Crystal & Symmetry & Theory & Result \\
\hline
ThFe & I41/amd & DFT (r2SCAN) & enthalpy of formation 0.13 eV/atom \\
Mo$_{3}$Be$_{4}$B$_{4}$ & I4/mmm, No. 139 & DFT (r2SCAN) & shear elastic modulus 183 GPa; elastic modulus 439 GPa \\
AgNbN2 & R-3m & DFT (r2SCAN) & ρ$_{calc}$ 7.06 g/cm^3; decomposition energy (negative if stable) 228 meV/atom; cohesion energy 5.21 eV/atom \\
FeCoAl$_{3}$ & P4/mmm, No. 123 & DFT (r2SCAN) & cell volume per atom 13.8 Å^3/atom \\